Simulation summary

CsCl-type RbBr (space group Pm-3m) by TDDFT on the F centre (PBE0, in an embedded cluster) → mean F-band absorption energy E_abs from time-dependent DFT 2.36 eV, TD-DFT energy of the lowest component of the F-centre absorption band 2.36 eV, F-centre absorption band splitting by time-dependent density functional theory 0.00 eV
rhombohedral K4MgCl6 (space group R-3c) by TDDFT on the F centre (PBE0, in an embedded cluster) → mean F-band absorption energy E_abs from time-dependent DFT 2.86 eV, TD-DFT energy of the lowest component of the F-centre absorption band 2.63 eV, F-centre absorption band splitting by time-dependent density functional theory 0.48 eV
wurtzite BeS by TDDFT on the F centre (PBE0, in an embedded cluster) → mean F-band absorption energy E_abs from time-dependent DFT 2.93 eV, TD-DFT energy of the lowest component of the F-centre absorption band 2.78 eV, F-centre absorption band splitting by time-dependent density functional theory 0.22 eV
rock-salt RbI (space group Fm-3m) by TDDFT on the F centre (PBE0, in an embedded cluster) → mean F-band absorption energy E_abs from time-dependent DFT 1.94 eV, TD-DFT energy of the lowest component of the F-centre absorption band 1.94 eV, F-centre absorption band splitting by time-dependent density functional theory 0.00 eV
CsCl-type CsBr by TDDFT on the F centre (PBE0, in an embedded cluster) → mean F-band absorption energy E_abs from time-dependent DFT 2.28 eV, TD-DFT energy of the lowest component of the F-centre absorption band 2.28 eV, F-centre absorption band splitting by time-dependent density functional theory 0.00 eV
fluorite-type MgF2 (space group Fm-3m) by TDDFT on the F centre (PBE0, in an embedded cluster) → mean F-band absorption energy E_abs from time-dependent DFT 4.33 eV, TD-DFT energy of the lowest component of the F-centre absorption band 4.33 eV, F-centre absorption band splitting by time-dependent density functional theory 0.00 eV
tetragonal Na2Mg2OS2 (space group I4/mmm) by TDDFT on the F centre (PBE0, in an embedded cluster) → mean F-band absorption energy E_abs from time-dependent DFT 3.24 eV, TD-DFT energy of the lowest component of the F-centre absorption band 3.18 eV, F-centre absorption band splitting by time-dependent density functional theory 0.09 eV
wurtzite MgSe (space group P63mc) by TDDFT on the F centre (PBE0, in an embedded cluster) → mean F-band absorption energy E_abs from time-dependent DFT 2.75 eV, TD-DFT energy of the lowest component of the F-centre absorption band 2.58 eV, F-centre absorption band splitting by time-dependent density functional theory 0.52 eV
Rb3LiMgCl6 (space group R-3c) by TDDFT on the F centre (PBE0, in an embedded cluster) → mean F-band absorption energy E_abs from time-dependent DFT 2.94 eV, TD-DFT energy of the lowest component of the F-centre absorption band 2.81 eV, F-centre absorption band splitting by time-dependent density functional theory 0.22 eV
cubic Li3SF (space group Pm-3m) by TDDFT on the F centre (PBE0, in an embedded cluster) → mean F-band absorption energy E_abs from time-dependent DFT 4.74 eV, TD-DFT energy of the lowest component of the F-centre absorption band 4.74 eV, F-centre absorption band splitting by time-dependent density functional theory 0.00 eV
cubic perovskite CsCaF3 by TDDFT on the F centre (PBE0, in an embedded cluster) → mean F-band absorption energy E_abs from time-dependent DFT 3.49 eV, TD-DFT energy of the lowest component of the F-centre absorption band 3.16 eV, F-centre absorption band splitting by time-dependent density functional theory 1.01 eV
Li4BrCl3 (space group Pm-3m) by TDDFT on the F centre (PBE0, in an embedded cluster) → mean F-band absorption energy E_abs from time-dependent DFT 3.53 eV, TD-DFT energy of the lowest component of the F-centre absorption band 3.53 eV, F-centre absorption band splitting by time-dependent density functional theory 0.00 eV